Calculated properties

cubic Cu3PbO4 (Pm-3n, #223); r2SCAN+U; maximum on-site magnetic moment: 0.49 μ_B; saturation magnetisation μ_0M_s: 0.00 T; absolute value of the spin polarization at EF: 0.00 %; energy by which FM order is favored over the best competing order: -7 meV per magnetic atom
trigonal AuRb2 (P-3m1, #164); r2SCAN+rVV10; E_f: -0.1 eV/atom